RbIn<sub>2</sub>PaBr<sub>8</sub> (P2/m, No. 10) by HSE06 hybrid DFT → theoretical smallest direct band-gap energy E<sub>g</sub>,dir 1.65 eV, theoretical E<sub>g</sub> (with SOC) 1.42 eV, theoretical SOC-corrected minimum direct gap 1.45 eV